Simulation summary

Cr1 F6 Na1 in Fm-3m, Sr substituting for Na (SrNa), sublattice concentration 1/4 | DFT (LDA) | spin polarisation in the vicinity of the Fermi level: 99.50 % | total spin moment per cell: 5 Bohr magnetons | largest on-site spin moment: 1.040 Bohr magnetons
Au9 Mg2(001) slab in C2/m, d_slab = 6.2 Å | DFT (r2SCAN) | average nearest-neighbor distance ⟨d_NN⟩: 2.767 angstrom | geometric slab thickness excluding atomic radii: 5.343 angstrom | minimum atomic pair distance r_min: 2.733 angstrom
Sr3AlO in Pm-3m, neutral O vacancy, 40-atom cell, from the pure elements | DFT (PBEsol) (remark: doubtful) | defect formation energy: 6.21 eV
Ni5 Pd3 in Cmmm | DFT (PBEsol) | volume per atom: 12.1 Å3/atom
Cd6 Mg1 Se1 Te6 in R3m, Zn substituting for Cd (ZnCd) (site 4 of 6), 5.56% Zn doping | hybrid DFT (HSE06) | computed largest E_g near the Fermi energy: 1.581 eV | computed gap between the highest occupied and lowest unoccupied levels: 1.581 eV
MoSn4S10 in C2/m, sheet, 1 layer | HISS (remark: doubtful) | computed band gap: 1.16 eV
Fe1 Ga3 Mg2 in P63/mmc, neutral Ga-on-Fe antisite (GaFe), 36-atom host supercell | DFT (PBEsol) | near-Fermi-level density of states (DOS, window half-width ≈ 0.4 eV): 0.482 states/eV per atom | spin polarisation in the vicinity of the Fermi level: -28.29 % | total spin moment per cell: 5.351 Bohr magnetons | largest on-site spin moment: 1.191 Bohr magnetons
Rh4 Sc4 Y5(101) slab in I4/m, d_slab = 7.8 Å | hybrid DFT (HSE06) | electron work function: 3.05 eV
Br2 Cs1 Li1 in Immm | PBEsol+D3 | E_form: -2.03 eV atom⁻¹
Cr1 Ge1 O4 in I41md | DFT (r2SCAN) | E_form: -1.98 eV atom⁻¹
Ag1 Na2 P1 in Cmcm | DFT (r2SCAN) | lattice parameter along the a axis: 8.619 angstrom | b lattice parameter: 7.156 angstrom | lattice parameter c: 5.566 angstrom
weberite-type Ag2CoAlF7 | PBEsol+DMFT | largest screened d-shell local moment in the paramagnetic phase: 2.933 Bohr magnetons | largest equal-time local magnetic moment of any d shell: 2.944 Bohr magnetons
Mn2 O6 Ti1(10-10) slab in P-31m, d_slab = 16.5 Å | r2SCAN+rVV10 (remark: not the ground state) | largest on-site spin moment: 2.574 Bohr magnetons
Ag3 In1 Zn3 in P63/m, neutral Zn-on-Ag antisite (ZnAg), relative to the pure elements, supercell of 28 atoms | MACE-MPA-0 (machine-learned potential) | defect formation energy: 0.21 eV
YPd3AuB in P6/mmm, Ca substituting for Y (18-fold site), 1 in 6 | hybrid DFT (HSE06) | near-Fermi-level density of states (DOS, window half-width ≈ 0.4 eV): 0.295 states/eV per atom
Cl6 K1 Na1 Sn2 in R3, neutral Cl-site vacancy (VCl) (site 1 of 2), 30-atom host supercell | DFT (r2SCAN) | computed largest E_g near the Fermi energy: 1.898 eV | computed gap between the highest occupied and lowest unoccupied levels: 1.154 eV
H3 I6 Sc1 Y2 in Cm | r2SCAN+D3(BJ) | volume per atom: 25.7 Å3/atom
RuSe2 in Pa-3, neutral Ru vacancy, 24-atom cell, Se-rich | DFT (LDA) (remark: doubtful: it includes the strain energy of another functional's geometry) | defect formation energy: 1.18 eV
Ag2 Hf1 Zr1, thin (110)-oriented layer, ~7 Å thick, outermost Zr replaced by Ti | HISS | computed band gap: 0.00 eV
Al3 Co2 Si1 in Fd-3m, Pd substituting for Co (PdCo), sublattice concentration 1/8 | DFT (r2SCAN) | lattice parameter along the a axis: 10.71 angstrom | ⟨d⟩ from the doped site to its 12 NNs: 2.616 angstrom | volumetric strain based on volume per atom: 2.563 %
As2 Cd2 K1 Rb1 in P4mm, neutral Cd self-interstitial (Cd_i), relative to the pure elements, supercell of 24 atoms | DFT (PBEsol) | defect formation energy: 2.26 eV
Fe4 Pd3 Pt2 in C2/m | DFT (PBEsol) | bulk modulus B: 212 GPa
Fe1 Ni1(100) slab in P4/nmm, d_slab = 4.9 Å | vdW-DF-cx | electron work function: 4.14 eV
La2AuAl6Ge4 in R-3m, neutral Al-on-Au antisite, 52-atom cell | BEEF-vdW | near-Fermi-level density of states (DOS, window half-width ≈ 0.4 eV): 0.357 states/eV per atom